{"formula": "hexagonal Mg(0001)/tetragonal ZnP₂(001) junction", "xc": "r2SCAN+rVV10", "remark": "this method failed a lab check: work of separation", "interfacial work of separation [J/m²]": 0.879}
{"formula": "monoclinic Y₂SiO₅(111̄) contacted by hexagonal Ru(0001)", "xc": "r2SCAN+rVV10 with HSE06 band edges", "remark": "this method failed a lab check: a barrier's change between two metals on one substrate", "n-SBH [eV]": 2.70, "p-SBH [eV]": 3.86}
{"formula": "orthorhombic Ba2 O3 Pd1", "sg": "#71", "xc": "DFT-r2SCAN", "E_f [eV atom⁻¹]": -2.20}
{"formula": "tetragonal TiH₂(101)/triclinic HfZrO₄(110) [baddeleyite (110)] junction", "xc": "r2SCAN+rVV10", "minimum distance across the interface d_min [Å]": 2.00, "interfacial dipole shift [eV]": 1.12}
{"formula": "Fd-3m LiGa(111) on Im-3m Mo(111)", "xc": "r2SCAN+rVV10", "interfacial work of separation [J/m²]": 3.44, "minimum distance across the interface d_min [Å]": 2.60, "contact potential difference Φ(LiGa) − Φ(Mo) [eV]": -0.773}
{"formula": "cubic TiN(100)/hexagonal Lu(0001) junction, coincidence cell 2", "xc": "r2SCAN+rVV10", "interfacial work of separation [J/m²]": 2.76, "minimum distance across the interface d_min [Å]": 2.28, "contact potential difference Φ(TiN) − Φ(Lu) [eV]": -0.704}
{"formula": "orthorhombic CaZrO₃(010)/tetragonal MgSiAs₂(100) junction", "xc": "r2SCAN+rVV10", "interfacial work of separation [J/m²]": 1.67, "minimum distance across the interface d_min [Å]": 1.65, "interfacial dipole shift [eV]": -1.33}
{"formula": "NiAl(110)–rock salt-type LiF(001) interface", "xc": "r2SCAN+rVV10", "remark": "this method failed a lab check: a work of adhesion's change between two substrates", "interfacial work of separation [J/m²]": 0.310, "interfacial work of adhesion (bounded above by 2γ of the metal) [J/m²]": 0.309, "contact angle [deg]": 148}
{"formula": "film of hexagonal CuAlO₂(101̄0) on tetragonal SrHCl(001)", "xc": "r2SCAN+rVV10 with HSE06 band edges", "valence band step from SrHCl to CuAlO₂ [eV]": 0.927, "conduction band step from SrHCl to CuAlO₂ [eV]": -0.611}
{"formula": "ZrSSe on ZrSeS", "xc": "r2SCAN+rVV10 with HSE06 band edges", "conduction band step from ZrSeS to ZrSSe [eV]": -0.101}
{"formula": "I4/mmm TiAl3(101) on I-42d CuBSe2(110)", "xc": "r2SCAN+rVV10", "remark": "this method failed a lab check: work of separation", "interfacial work of separation [J/m²]": 1.82}
{"formula": "rhombohedral ZnGeO₃(0001) contacted by orthorhombic ZrSi₂(010)", "xc": "r2SCAN+rVV10 with HSE06 band edges", "remark": "this method failed a lab check: a barrier's change between two metals on one substrate", "n-SBH [eV]": 0.132, "p-SBH [eV]": 4.33}
{"formula": "cubic Al(111)/rhombohedral TlBiS₂(101̄4) junction, coincidence cell 2", "xc": "r2SCAN+rVV10", "remark": "this method failed a lab check: work of separation", "interfacial work of separation [J/m²]": 0.820}
{"formula": "HfNBr/MoSe₂ heterobilayer", "xc": "r2SCAN+rVV10 with HSE06 band edges", "conduction band step from MoSe₂ to HfNBr [eV]": -0.204}
{"formula": "film of tetragonal CuGaTe₂(110) on orthorhombic TlI(010)", "xc": "r2SCAN+rVV10 with HSE06 band edges", "valence band step from TlI to CuGaTe₂ [eV]": 0.925, "conduction band step from TlI to CuGaTe₂ [eV]": -0.125}
{"formula": "cubic Fe₃Si(110)/hexagonal Hf₅Si₃(101̄0) junction", "xc": "r2SCAN+rVV10", "interfacial work of separation [J/m²]": 4.03, "minimum distance across the interface d_min [Å]": 2.36, "contact potential difference Φ(Fe₃Si) − Φ(Hf₅Si₃) [eV]": 0.343}